Crystal	Space group	Theory	Remark	Surface energy [J/m²]
(11-20) CdAlAsSe surface	R3m	r2SCAN+rVV10	-	0.66
(111) PaPt surface	Pm-3m	DFT-PBE	-	1.20
(10-11) NiAs-type scandium monotelluride surface	P6₃/mmc	r2SCAN+rVV10	-	0.97
(001) CaThGe₃ surface	Immm	DFT (r2SCAN)	-	0.49
(001) ScZr₃ surface	I4/mmm	DFT-PBE	-	1.36
(111) cubic yttrium oxide fluoride surface	F-43m	DFT (r2SCAN)	may be polar	1.22
(01-12) bismuth tellurium iodide surface	P3m1	r2SCAN+rVV10	-	0.35
(111) Li₂PtAs surface	F-43m	r2SCAN+rVV10	-	0.65